Simulation summary

Crystal, Case, Functional, Remark, Band position (harmonic approximation) [cm⁻¹]
amorphous InGaZnO4 with 6.9 OH/nm², "loss peak (mostly the O-H stretch of OH bonded to Ga) in the infrared difference spectrum (after less before, reacting groups only, field normal to the surface, 20 cm-1 line width) of the step O-ZrCl3* + H2O → O-ZrCl2(OH)* + HCl (earlier: ZrCl4 binds at O-H and loses Cl as HCl), lateral cell size 1.2 nm²", r²SCAN+rVV10, "such values missed their lab check in r2SCAN+rVV10; one small patch, and a learned potential made the glass; other bonds also changed, which the equation doesn't show; the product may have lower forms", 3795